Simulation summary

monoclinic hafnium tantalum chromium nitride (HfTaCrN$_3$) [C2/m]
functional: DFT-r2SCAN
density of states N(E) averaged over approximately E$_F$ ± 0.4 eV: 0.394 states/eV per atom
DOS spin polarization near E$_F$: 21.44 %
largest single-site spin moment (m$_{max}$): 2.835 μ_B

triclinic tantalum niobium molybdenum sulfide (Ta$_2$NbMo$_2$S$_{10}$) [P1], I incorporated on the S sublattice (site 5 of 10), substitution level 1/20
functional: SOGGA
density of states N(E) averaged over approximately E$_F$ ± 0.4 eV: 0.399 states/eV per atom